{"compound": "pristine TiN(100)", "system": "O atom (in C3H7O; bonded to C, and to Ti of the surface) of the adsorbed product of the step Ti(OiPr)4 → Ti(OiPr)3* + OiPr*, surface coverage 0.86 nm⁻²", "method": "r2SCAN+rVV10", "remark": "not fully relaxed in its magnetic state; the product may have lower forms", "bond length d(O-C) [Å]": 1.39, "O–Ti bond length to the surface [Å]": 1.90, "vertical distance above the highest heavy atom of the adsorbate-free surface [Å]": 2.0}
{"compound": "thermal ALD of IrAl on Al/Ir-terminated IrAl(110) from Ir(EtCp)(cod), then AlH(CH3)2", "system": "doses: 10 Pa for 2 s then 100 Pa for 10 s, with 5 s purges, cod: 1,5-cyclooctadiene", "method": "a mean-field microkinetic model on r2SCAN+rVV10//rev-vdW-DF2 (worse than guessing on published processes)", "remark": "this model missed its lab check; the model has no sink for the precursor's carbon, so any that stays limits growth; no growth of IrAl, with solid C favoured; that may be false, as this functional puts deposition too far uphill", "net Al growth per cycle at 200 °C [atoms/nm²]": 0.00, "net Ir growth per cycle at 200 °C [atoms/nm²]": 0.0054}
{"compound": "a-In–Ga–Zn–O with cation ratio In:Ga:Zn = 4:1:1", "system": "Ga atom (neighbours O at 1.80, 1.83, 1.84 and 1.96 Å; nearest metal In at 3.06 Å; 2.61 Å from the defect) at an O vacancy (charge +2; the missing O was bonded to 2 In and 1 Ga; nearest metals In at 2.5 Å, Ga at 2.6 Å, In at 2.6 Å, In at 3.2 Å and In at 3.5 Å)", "method": "HSE06 ΔSCF on r2SCAN geometries", "remark": "not checked against measurements; a learned potential made the glass; without the cell's charged background, about 0.2 eV higher per unit of positive charge", "Ga 2p core-level shift (CLS) from the mean Ga binding energy in the pristine film [eV]": 0.37}
{"compound": "free-standing (010) slab of polar orthorhombic (Pca21) Hf0.5Zr0.5O2 with 6 cation layers", "system": "polar axis c, Hf and Zr in alternate planes, 2×1 cell, bare, doped with 1 Sr for Hf and 1 O vacancy per 53 Å² cell, dopants in the outermost cation layer", "method": "r2SCAN+rVV10", "remark": "not checked against measurements", "⟨ECoN⟩ of Sr": 4.8, "average nearest-neighbor bond length of Sr [Å]": 2.503, "average Bader charge of Sr [e]": 1.65, "smallest separation between strontium and a vacant oxygen site [Å]": 1.75, "average bond vector change in regions remote from the dopants [Å]": 0.02}
{"compound": "amorphous Si2N2O terminated with 1.7 NH2, 3.4 OH and 3.4 NH per nm²", "system": "C atom (bonded to 3 H and Al; one of 2 alike) of intact adsorbed AlMe2Cl, surface coverage 0.85 nm⁻²", "method": "r2SCAN ΔSCF on r2SCAN+rVV10 geometries", "remark": "not checked against measurements; one small patch, and a learned potential made the glass; the surface is metastable, as it has a lower form", "C 1s core-level shift with respect to C bound to 3 H and Al in gaseous dimethylaluminum chloride [eV]": -1.96, "initial-state C 1s core-level binding-energy shift (reference: C bonded to 3 H and Al in gaseous AlMe2Cl) [eV]": -0.99, "final-state part of the C 1s binding-energy shift vs. C bonded to 3 H and Al in gas-phase AlMe2Cl [eV]": -0.97}
{"compound": "zinc-blende BN", "system": "Co_B, charge +1, spin 1/2, about Cs symmetry, nucleus: N with 4 B at 1.54 to 1.57 Å, 3.96 Å from the atom with the most spin", "method": "DFT-HSE06", "¹⁴N isotropic hyperfine coupling constant [MHz]": 4.54, "¹⁴N anisotropic hyperfine constant b (A∥ = a + 2b) [MHz]": 1.01, "¹⁴N quadrupole coupling constant e²qQ/h [MHz]": -0.31, "quadrupolar asymmetry parameter η_Q": 0.37, "∫(ρ↑ − ρ↓) dV over the atom's Voronoi cell [electrons]": 0.015, "site-projected net spin of s character (PAW sphere) [electrons]": 0.002}
{"compound": "tetragonal HfSiO4", "space_group": "I41/amd", "system": "H_i-La_Hf complex, minimum-energy configuration at every charge state", "method": "DFT-r2SCAN", "remark": "not checked against measurements", "relaxation volume in charge state 0 [Å^3]": 19.4, "slope of the defect formation energy versus biaxial strain in the (001) plane (tensile positive) for charge state 0 [meV/%]": -417, "lowest slope of formation energy vs. tensile strain among defect orientations, uniaxial stress along [100], charge 0 [meV/%]": -233, "strain derivative of the defect formation energy for uniaxial stress along [100] (tensile strain positive), charge state 0, maximum over defect orientations [meV/%]": -163}
{"compound": "cubic AlAs", "space_group": "F-43m", "system": "primary knock-on arsenic atom, PKA coordinated by 4 Al, 144-atom supercell, 0 K, recoil about 3° off [110] and 33° from the direction to a bonded neighbor, impact parameter 0.2 Å with the As atom 4.0 Å ahead, single trajectory, PKA energy 32.6 eV", "method": "r2SCAN molecular dynamics", "displacement of the primary knock-on atom from its lattice site at 59.97 fs [Å]": 3.11, "displacement of the primary knock-on atom from its lattice site at 89.89 fs [Å]": 3.65, "displacement of the primary knock-on atom from its lattice site at 134.5 fs [Å]": 4.36, "displacement of the primary knock-on atom from its lattice site at 202.79 fs [Å]": 5.03, "displacement of the primary knock-on atom from its lattice site at 302.63 fs [Å]": 4.45, "displacement of the primary knock-on atom from its lattice site at 452.71 fs [Å]": 3.29}
{"compound": "W", "space_group": "Im-3m", "system": "ordered alloy with Mo on 1 of 16 W sites, neutral W15Mo cell of symmetry Pm-3m, in tension along [100], other stresses relaxed", "method": "DFT-r2SCAN", "volume change at 15% tensile strain [%]": 5.2, "volume change at 17.5% tensile strain [%]": 5.5, "volume change at 20% tensile strain [%]": 5.4}
{"compound": "the reaction Ru(dmpd)2* → Ru(dmpd)* + dmpd* on Ru(10-15) precovered with 5.9 O per nm²", "system": "1.69 nm² cell, dmpd: 2,4-dimethylpentadienyl", "method": "harmonic transition-state theory on optB88-vdW//rev-vdW-DF2", "remark": "the same calculation in rev-vdW-DF2 missed its lab check on clean surfaces' barriers; the layer rearranges into a higher form than its reference, and a lower one may exist; the search may have missed a lower arrangement of the layer; only an estimate, as no saddle converged; may be too fast, as any rise to the separated fragments isn't counted; DFT didn't follow the whole path", "log10 k_f(200 °C) in s⁻¹": 9.7, "log10 k_f(300 °C) in s⁻¹": 10.6, "log10 k_f(400 °C) in s⁻¹": 11.2, "log10 of the unblocked reaction probability per gas-surface encounter at 300 °C (no blocking by the layer)": 0.0}
{"compound": "alpha-quartz SiO2", "system": "S_O-Al_Si complex, charge 0, spin 1/2, about C1 symmetry, nucleus: O with 1 Si at 1.59 Å and 1 Al at 1.71 Å, 2.85 Å from the atom with the most spin", "method": "r2SCAN on HSE06 geometries", "remark": "in a test radical the isotropic part was over 25% off the all-electron value", "¹⁷O Fermi contact term [MHz]": -16.5, "uniaxial hyperfine constant b of the oxygen-17 nucleus (A∥ = a + 2b) [MHz]": -10.1}
{"compound": "monoclinic ZrO2", "space_group": "P21/c", "system": "Ge on Zr's site next to Sc on Zr's site, charge 0, spin 1/2, about C1 symmetry, nucleus: Zr with 7 O at 2.08 to 2.22 Å, 3.17 Å from the atom with the most spin", "method": "DFT-HSE06", "remark": "a lower, rearranged state exists; the isotropic part is numerically unsure by about 3 MHz; the isotropic part lacks core polarization", "a_iso(⁹¹Zr) [MHz]": 5.45}